First-principles data

According to rev-vdW-DF2//PBE0-D3(BJ), the gas-phase reaction OCHNCO → NHCO + CO (remark: not checked against measurements) has a Δ$_r$H(298 K) of 29.5 kJ/mol.

According to scalar-relativistic LDA, the krypton–tungsten neutral-atom pair in isolation (lowest electronic state found, relative to the separate atoms) (remark: not checked against measurements; lacks spin-orbit coupling, which matters here) has an energy relative to the separated atoms at R = 3 Å of -0.106 eV and an energy relative to the separated atoms at R = 3.25 Å of -0.123 eV.

According to LAK on r²SCAN geometries, an O atom (bonded to 3 In and 1 Zn; to 3 In without the defect; 3.48 Å from the defect) at interstitial H (charge -1; as a hydroxyl; nearest metals Zn at 2.5 Å, Zn at 2.6 Å, Ga at 2.7 Å, In at 2.8 Å and Ga at 3.0 Å) in a-In–Ga–Zn–O with cation ratio In:Ga:Zn = 2:1:1 (remark: such values missed their lab check; a learned potential made the glass; the structure isn't a minimum in HSE06; metals trap two of the electrons, and in HSE06 such forms are almost never as stable as charge +1; includes a lasting rearrangement of the glass; the sign means little, as η is near 1) has an oxygen-17 quadrupolar coupling C_Q of -3.17 MHz.

According to r²SCAN + dilute-defect thermodynamics, Al$_3$Ta intermetallic in #139 (0.2 at.% excess Ta, D022 structure) (remark: this method missed its lab check on diffusion in compounds) has an effective diffusion activation energy, Al vacancy mechanism, c direction, 300 °C, including vacancy formation and migration of 2.70 eV, a total effective activation energy Q$_c$ for diffusion parallel to the c axis by the Al antisite/vacancy defect pair at 300 °C, sum of formation and migration terms of 12.02 eV, a total effective activation energy Q$_c$ for diffusion parallel to the c axis by the Ta antisite/vacancy defect pair at 300 °C, sum of formation and migration terms of 2.91 eV, an effective activation energy of Al interstitial diffusion along the c axis at 300 °C (formation + migration) of 6.25 eV and an effective activation energy of Ta interstitial diffusion along the c axis at 300 °C (formation + migration) of 6.90 eV.

At the DFT-r2SCAN level, Zr at the Σ11 (332)[1-10] symmetric tilt grain boundary in bcc Mo (most stable site, one solute atom per 0.93 nm²) shows a nearest Mo neighbour distance from the Zr solute of 2.78 Å, a q$_{Bader}$ of the Zr solute of 1.29 e and a volume of the Voronoi polyhedron around the Zr solute of 19.0 Å³.

At the ωB97X-D3(BJ) level, gaseous SiCl2I⁺ (singlet, cation of: dichloroiodosilyl radical) shows a harmonic vibrational wavenumber (mode 1 of 6, in increasing order) of 134 cm⁻¹, a harmonic vibrational wavenumber (mode 2 of 6, in increasing order) of 161 cm⁻¹, a harmonic vibrational wavenumber (mode 3 of 6, in increasing order) of 218 cm⁻¹, a harmonic vibrational wavenumber (mode 4 of 6, in increasing order) of 354 cm⁻¹, a harmonic vibrational wavenumber (mode 5 of 6, in increasing order) of 671 cm⁻¹ and a harmonic vibrational wavenumber (mode 6 of 6, in increasing order) of 744 cm⁻¹.

At the r²SCAN on HSE06 geometries level, a lanthanum-on-zirconium substitution (La$_{Zr}$) in hafnium zirconium oxide HfZrO$_4$ in #7 (polar orthorhombic phase, Hf and Zr in alternate (001) planes, charge +2, spin 3/2, about C1 symmetry, nucleus: La with 8 O at 2.29 to 2.91 Å, part of the defect, 4.7 Å from the atom with the most spin) (remark: a lower, rearranged state exists; the ground state is unsure; the defect's images may have set the spin's place; the isotropic part lacks core polarization) shows a ¹³⁹La isotropic hyperfine coupling constant of 51.3 MHz and an anisotropic HF constant b of ¹³⁹La (defined by A∥ = a + 2b) of 14.6 MHz.

At the r²SCAN+rVV10//rev-vdW-DF2 level, CH$_3$C(O)CHC(CH$_2$)O on Rh(111) with 15.9 preadsorbed Si atoms per nm² (1.57 nm² cell) (remark: the same calculation in rev-vdW-DF2 missed its lab check on clean surfaces; the slab's lower magnetic state isn't used) shows a ΔE$_{form}$ with CH$_4$, H$_2$O and H$_2$ gases as the energy reference of 4.48 eV.

At the HSE06 on r²SCAN geometries level, a Ga atom (bonded to 4 O at 1.81 to 1.89 Å) in a-In–Ga–Zn–O with cation ratio In:Ga:Zn = 4:2:3 (defect-free, quenched sample 4) (remark: such values missed their lab check; a learned potential made the glass) shows a C_Q (e²qQ/h) of ⁷¹Ga of -19.6 MHz.

At the rev-vdW-DF2//r²SCAN+rVV10 level, the reaction [C6H6N]* + Ru(cymene)(chd) → [C6H6N]Ru(cymene)* + chd (Ru(cymene)(chd) = (1,3-cyclohexadiene)(p-cymene)ruthenium) at a full inhibitor layer of aniline (bound by aniline → C6H6N* + ½ H2; 1.9 per nm²), less one molecule per cell, on Ru(0001) (clean surface) (1.57 nm² cell) (remark: not checked against measurements; the separated products may be too high) shows an overall energy change of reaction from isolated reactants to isolated products of -0.84 eV.

At the r²SCAN+rVV10 level, a free-standing α-Al$_2$O$_3$(10-10) slab (corundum, R-3c) with 8 cation layers (indexed on a 4.8 × 4.8 × 13.0 Å cell, bare) (remark: not checked against measurements) shows an interlayer spacing between cation layers 1 and 2 (numbered from the surface, averaged over both faces) of 1.370 Å, an interlayer spacing between cation layers 2 and 3 (numbered from the surface, averaged over both faces) of 1.477 Å, an interlayer spacing between cation layers 3 and 4 (numbered from the surface, averaged over both faces) of 1.309 Å and an interlayer spacing between cation layers 4 and 5 (numbered from the surface, averaged over both faces) of 1.440 Å.

At the ωB97M-V//ωB97X-D3(BJ) level, the reactant complex of the gas-phase reaction Hf(CH3)2Cp2 + Si(O)(OSiH3)3 → Hf(CH2)(CH3)Cp2 + Si(OH)(OSiH3)3 (doublet; second reactant: a molecular model of a non-bridging oxygen, which is an Si-O radical; surface modeled: silica) (remark: not checked against measurements) shows a ΔH(298 K) relative to separated reactants of -36.1 kJ/mol.

According to LAK on r²SCAN geometries, an O atom (bonded to 2 In and 2 Zn at 1.90 to 2.25 Å) in a-In–Ga–Zn–O with cation ratio In:Ga:Zn = 2:1:3 (defect-free, quenched sample 1) (remark: such values missed their lab check; a learned potential made the glass) has an oxygen-17 quadrupolar coupling C_Q of 1.22 MHz.

At the ωB97M-V/SMD//B3LYP-D4 with 12 explicit outer waters plus a DLPNO-CCSD(T) correction found without them level, the aqueous equilibrium [Hf(OH)4(H2O)2] + HSO3⁻ + H⁺ ⇌ [Hf(SO3)(OH)2(H2O)3] + H2O (ligand, in any protonation state: sulfite) (remark: not checked against measurements, and ωB97M-V/SMD's mean absolute error on binding constants is 1.8 log units) shows a decadic logarithm of K$_{eq}$ at 25 °C of 10.4.

According to PBE0-D3(BJ)/SMD//B3LYP-D4, aqueous Ta–N bond cleavage by HF and H$_3$O⁺ in the TaO(OH)$_2$-NHTaO(OH)$_2$ cluster model of an oxidized tantalum nitride surface (3 further explicit waters, etchant at 1 mol/L, its parts already together, a path on which the metal first binds the new group) (remark: this method missed its lab check; includes the metal's uptake of water; the metal may hold too few waters; forms with a further bridge, which can be much lower, were left out) has a G(reactant complex) − G(separated reactants) at 25 °C of -100.8 kJ/mol, a ΔG$_{TS1}$ referenced to the separate reactants (Ta–F bond making and H transfer, T = 25 °C) of -84.3 kJ/mol, a Gibbs energy with respect to the infinitely separated reactants of the intermediate with the bond intact and a new group other than water coordinated to the metal at 25 °C of -141.1 kJ/mol, a Gibbs energy at 25 °C of the second transition state, where the tantalum–nitrogen bond breaks, referenced to infinitely separated reactants of -91.2 kJ/mol and a relative free energy of the product complex (PC) at 25 °C, with the sum of the isolated reactants set to zero of -198.5 kJ/mol.

According to ωB97M-V//ωB97X-D3(BJ), gaseous SiF(NH2)3 (name: triaminofluorosilane) (remark: not checked against measurements) has a vertical ionization potential of 9.58 eV and an AIE of 9.04 eV.

According to r²SCAN+rVV10, polar orthorhombic (Pca21) ZrO2 with N on 3.12% of the anion sites and H on 3.12% of the anion sites (stress-free, Zr32O60N2H2 cell) has an effective coordination of H atoms of 2.9 and an average bond length l$_{av}$ of H of 2.206 Å.

At the r²SCAN with semicore states level, an In atom (bonded to 6 O at 2.09 to 2.28 Å) in a-InGaZnO$_4$ (low density, 5.24 g/cc) (defect-free, quenched sample 6) (remark: such values missed their lab check, which had only other elements; a learned potential made the glass) shows a ¹¹⁵In nuclear quadrupole coupling constant (C_Q) of -214 MHz.

According to a collision-limit estimate on CCSD(T)//PBE0-D3(BJ), the gas-phase reaction [InH2(OMe)]2 → 2 InH2(OMe) (remark: not checked against measurements) has a log₁₀ of the upper-bound high-pressure-limit rate coefficient in s⁻¹ at 200 °C of -4.2, a log₁₀ of the upper-bound high-pressure-limit rate coefficient in s⁻¹ at 300 °C of -0.1 and a log₁₀ of the upper-bound high-pressure-limit rate coefficient in s⁻¹ at 400 °C of 2.7.

At the one-shot HSE06 on r²SCAN+rVV10 orbitals and geometries level, a free-standing (011) film of 12 cation layers cut from non-polar orthorhombic (Pbcn) HfO2 (indexed on a 4.9 × 5.7 × 5.2 Å cell, bare) (remark: not checked against measurements) shows a γ$_{surf}$ (mean of both faces) of 1.70 J m⁻², a ΔE vs. bulk monoclinic (P21/c) of 400.9 meV per cation and an E(parent bulk) − E(monoclinic P21/c bulk) of 65.4 meV per cation.

According to transition-state theory on rev-vdW-DF2//r²SCAN+rVV10 (no better than guessing on published processes), the initial uptake of MoOF4 after the inhibitor acetic acid (100 Pa; a layer with a one-molecule gap in each cell wherever it stays) on bare W(110) vs. amorphous Si$_3$N$_4$, NH$_2$ and NH densities 4.3 and 4.3 nm⁻² (precursor at 10 Pa) (remark: this method missed its lab check on sticking probabilities; first steps on ideal surfaces, not a film's selectivity; one patch of a glass that a learned potential made; the limits are for a further step that takes 1 s or no time; the slab has a lower form; this approach missed its lab check on selectivity; uptake on Si3N4 may be too low; uptake on W(110) is rough) has a lower limit of log_10[R$_{uptake}$(W(110))/R$_{uptake}$(Si$_3$N$_4$)] at 250 °C of -0.7, a lower limit of log_10[R$_{uptake}$(W(110))/R$_{uptake}$(Si$_3$N$_4$)] at 400 °C of -3.6, an upper limit of log10 of the uptake rate on W(110) over that on Si$_3$N$_4$ at 250 °C of 4.9 and an upper limit of log10 of the uptake rate on W(110) over that on Si$_3$N$_4$ at 400 °C of 4.7.

According to rev-vdW-DF2//r²SCAN+rVV10, the reaction PH3 → PH2* + H* (opening one of the surface's Si-Ge bonds) on dimerized (100) face of Si$_{0.5}$Ge$_{0.5}$ (2×1 reconstruction, every dimer atom singly H-terminated) (1.22 nm² cell) (remark: not checked against measurements; one random arrangement of the alloy) has a ΔE, separated reactants → adsorbed products of -0.23 eV.

According to optB88-vdW//rev-vdW-DF2, the reaction SiH4* + Cl* → SiH3* + HCl* on Ni/Si-terminated NiSi(010) (axes b < a < c) (remark: not checked against measurements; a pose with a barely broken bond is lower) has a ΔE of reaction with adsorbates at infinite separation of 1.02 eV.

At the DFT-r2SCAN level, a single layer of NbOI$_2$-type NbOI$_2$ (at -2% biaxial strain, in a form with no polar shift, on the polar form's lattice) (remark: not checked against measurements; it has no polar well) shows an energy change on going from the polar form to this one of 0.0 meV per 8-atom cell.